Computed values

interstitial H in amorphous In-Ga-Zn-O with an In:Ga:Zn atomic ratio of 5:1:3 (168-atom sample no. 4) was studied in HSE06 + transition-state theory with r2SCAN prefactors (remark: a learned potential made the glass; the activation energy is too high, to judge by measurements), where its activation energy of the defect's diffusivity at charge +1, 100 to 400 °C equals 1.30 eV and its log10 D0 (cm²/s), q = +1, 100–400 °C equals -2.2. O vacancy with added F near the amorphous HfO2/amorphous InGaZnO4 interface (1.1 Å into the amorphous HfO2 from interface 1) was studied in DFT-HSE06 (remark: one site in one model; includes a wider rearrangement of the stack; not checked against measurements), where its Eb(F) at constant q = +1 (vs. free F atom, Eb > 0 means bound) equals 7.38 eV.